With HLE16, we obtain for the (11-20) facet of Hg2 Mg1 Te4 Zn1 (No. 160) (6.8 Å thin film) a theoretical band gap of 1.82 eV. With TM, we obtain for the (100) facet of Ba2 F1 O3 Y1 (No. 129) (6.5 Å thin film) a theoretical band gap of 2.14 eV. With N12, we obtain for Al1 B2 Co1 Mn1 (No. 38) a theoretical band gap of 0.00 eV. With DFT (r2SCAN), we obtain for the (110) facet of Ag1 Pt1 (No. 129) (3.9 Å thin film) a theoretical band gap of 0.00 eV. Calculations on Al4 S4 Se1 Te1 (No. 8) with rev-vdW-DF2 yield a theoretical band gap of 0.82 eV. Calculations on Ag2InBSe4 (I-4) with hybrid DFT (HSE06) yield a theoretical band gap of 1.53 eV. With optB88-vdW, we obtain for an atomically thin sheet of Ca1 Cl1 S1 Tl1 (No. 160) (2 monolayers) a theoretical band gap of 0.59 eV. With hybrid DFT (HSE06), we obtain for the (11-20) facet of C1 Sc1 Se1 Y1 (No. 186) (9.0 Å thin film) a theoretical band gap of 0.97 eV. With hybrid DFT (HSE06), we obtain for the (10-10) surface of ZrV2 (P63/mmc) (4.5 Å film) a theoretical band gap of 0.00 eV. As measured, bulk ZrV2 (Fd-3m) has a band gap of 0 eV (a metal, no gap). Calculations on La3LuTe2SeS (Pm) with DFT (PBEsol) yield a theoretical band gap of 0.00 eV. With HSE06+D3, we obtain for Ge1 S2 Se2 Sn1 (No. 12) a theoretical band gap of 0.96 eV. Calculations on the (10-10) facet of Co1 Nb1 P1 (No. 189) (5.2 Å thin film) with hybrid DFT (HSE06) yield a theoretical band gap of 0.00 eV.